First-principles data

HSE06 hybrid DFT predicts that the (0001) surface of MgPd4Sn2 in R-3m (7.2 Å film) has a work function of 4.34 eV.

BEEF-vdW predicts that a (110) film of Hf3Nb2C3N2 (about 9 Å thick (on the ordered crystal's own axes)) has a work function of 3.25 eV.

DFT (PBEsol) predicts that a slab cut parallel to the (100) plane of intermetallic ZrMo4 (~7 Å slab cut parallel to the {210} planes of the cubic parent structure) has a work function of 4.40 eV.

r2SCAN+rVV10 gives trigonal intermetallic Ni2In3(11-20) surface in P-3m1, trigonal (4.4 Å thick film) (remark: doubtful: the k-mesh, or the interpolation on it, may be too coarse) a work function of 4.39 eV.

MS-PBEl gives orthorhombic intermetallic NbAu(100) surface in Cmme, orthorhombic (3.6 Å thick film) a work function of 4.18 eV.

r2SCAN meta-GGA predicts that hexagonal intermetallic MgPtSn(10-10) surface in P-62m, hexagonal (17.2 Å thick film) has a work function of 4.50 eV.

DFT (PBEsol) gives a (010) slab of orthorhombic titanium platinum germanide (TiPtGe2) in Pmc21, orthorhombic (6.4 Å thick film) a work function of 4.84 eV.

optPBE-vdW gives tetragonal Ni6GeTe2(100) surface in I4mm, tetragonal (3.7 Å thick film) a work function of 4.71 eV.

DFT (PBEsol) predicts that orthorhombic intermetallic CuZn2Al(100) surface in Pmmn, orthorhombic (4.3 Å thick film) (remark: doubtful) has a work function of 4.49 eV.

DFT (PBEsol) gives the (110) surface of AgCu9 in P4/mmm (5.5 Å film) a work function of 4.75 eV.

DFT (PBEsol) gives a (010) slab of monoclinic lanthanum iron aluminum carbide (La2Fe2Al2C) in C2/m, monoclinic (8.4 Å thick film) a work function of 3.67 eV.

HSE12 predicts that the (11-20) surface of TaMo6 in R-3 (17.6 Å film) has a work function of 4.24 eV.

DFT (PBEsol) predicts that monoclinic intermetallic Y4CoAg(001) surface in C2/c, monoclinic (11.6 Å thick film) has a work function of 2.95 eV.

WC gives a neutral Ni-on-Se antisite (site 3 of 3) in a sheet of Ni2Se3S (36-atom cell) a work function of 5.21 eV.

HSE06 hybrid DFT predicts that a slab cut parallel to the (001) plane of yttrium scandium antimonide (YScSb2) (approx. thickness: 8 Å, orientation: {110} (parent cubic basis), substitution: Bi for outermost Sb) (remark: doubtful: this k-mesh is coarse for a metal) has a work function of 3.96 eV.

r2SCAN meta-GGA predicts that cubic intermetallic CaLaPdAu(110) surface in F-43m, cubic (10.2 Å thick film) has a work function of 2.71 eV.

HSE06 hybrid DFT predicts that orthorhombic CuGe2As3(100) surface in Imm2, orthorhombic (5.9 Å thick film) has a work function of 5.17 eV.

r2SCAN+rVV10 gives a (101) slab of tetragonal niobium cobalt arsenide (Nb4CoAs) in P4/mcc, tetragonal (7.8 Å thick film) a work function of 4.16 eV.

HSE06 hybrid DFT predicts that a slab cut parallel to the (100) plane of scandium titanium arsenide (Sc4TiAs5) (approx. thickness: 8 Å, orientation: {310} (parent cubic basis), substitution: Hf for outermost Sc) has a work function of 3.91 eV.

r2SCAN meta-GGA gives a slab cut parallel to the (001) plane of intermetallic Co5Ni2 (~11 Å slab cut parallel to the {210} planes of the cubic parent structure) a work function of 4.24 eV.

GAM predicts that monoclinic intermetallic Ag2Zn3Ga2(001) surface in C2/m, monoclinic (6.5 Å thick film) has a work function of 4.37 eV.

MS-B86bl gives tetragonal intermetallic VMo(100) surface in P4/nmm, tetragonal (12.2 Å thick film) a work function of 3.77 eV.

DFT (PBEsol) predicts that a (11-20) slab of hexagonal scandium vanadium boride (ScVB4) in P6/mmm, hexagonal (9.1 Å thick film) has a work function of 4.49 eV.

HSEsol predicts that Sb_Se in a sheet of Nb2WS4Se2 (1/8 substitution) (remark: doubtful) has a work function of 6.07 eV.

MVS predicts that tetragonal intermetallic Nb3Cu2(110) surface in I4/mmm, tetragonal (9.2 Å thick film) has a work function of 4.67 eV.

rVV10 gives a (100) slab of tetragonal zirconium tungsten cobalt silicide (ZrWCoSi2) in I-4m2, tetragonal (7.5 Å thick film) (remark: doubtful) a work function of 4.82 eV.

r2SCAN+SOC predicts that a (010) slab of orthorhombic strontium lanthanum iridium germanide (SrLaIr2Ge4) in Amm2, orthorhombic (11.0 Å thick film) has a work function of 3.75 eV.

HSE12s predicts that cubic WSTe(001) surface in F-43m, cubic (15.2 Å thick film) has a work function of 4.86 eV.

DFT (PBEsol) predicts that orthorhombic intermetallic TiNbRu3Al(010) surface in Amm2, orthorhombic (8.6 Å thick film) has a work function of 4.67 eV.

BLYP gives the (010) surface of CoPdAu2Sn4 in C2/m (10.3 Å film) a work function of 4.20 eV.

r2SCAN+SOC gives NiAs-type IrSb(11-20) surface (10.0 Å thick film) a work function of 4.97 eV.

r2SCAN meta-GGA predicts that tetragonal intermetallic Ni2AuIn2(100) surface in P4/mbm, tetragonal (6.9 Å thick film) (remark: doubtful: the k-mesh, or the interpolation on it, may be too coarse) has a work function of 4.22 eV.